bare W(110) slab, (cyclopentadienyl)tris(dimethylamido)hafnium adsorbed on a full inhibitor layer of pyridine (bound by pyridine → C5H4N* + ½ H2; 4.7 per nm²), less one molecule per cell,, cell footprint 1.48 nm², gas pressure set to 10 Pa by transition-state theory on optB88-vdW//r²SCAN+rVV10 (remark: not checked against measurements; with estimated vibrations) → log10 of the equilibrium site occupancy (fraction of sites) by the intact molecule at 250 °C, neglecting reactions -5.2
a-SiO₂ (4.1 OH/nm²), GeCl4 adsorbed, cell footprint 1.45 nm², gas pressure set to 10 Pa by transition-state theory on r²SCAN+rVV10 (remark: not checked against measurements; one patch of a glass that a learned potential made; the reference surface relaxed to a lower form; the slab has a lower form) → log10 of the equilibrium site occupancy (fraction of sites) by the intact molecule at 250 °C, neglecting reactions -6.9
amorphous Si₃N₄ with 4.3 NH₂ and 4.3 NH per 100 Å² of surface, MoO2Cl2 adsorbed on a full inhibitor layer of HCOOH (bound by HCOOH + NH2* → CHO2* + NH3; 4.3 per nm²), less one molecule per cell,, cell footprint 1.16 nm², gas pressure set to 10 Pa by transition-state theory on optB88-vdW//r²SCAN+rVV10 (remark: not checked against measurements; one patch of a glass that a learned potential made; the slab has a lower form; with estimated vibrations) → log10 of the equilibrium site occupancy (fraction of sites) by the intact molecule at 400 °C, neglecting reactions -4.6
bare Ru(0001) slab, tetrakis(dimethylamido)hafnium adsorbed on a full inhibitor layer of benzotriazole (bound by benzotriazole → C6H5N3*; 1.9 per nm²), less one molecule per cell,, cell footprint 1.57 nm², gas pressure set to 10 Pa by transition-state theory on r²SCAN+rVV10 (remark: not checked against measurements; with estimated vibrations) → log10 of the equilibrium site occupancy (fraction of sites) by the intact molecule at 250 °C, neglecting reactions 0.0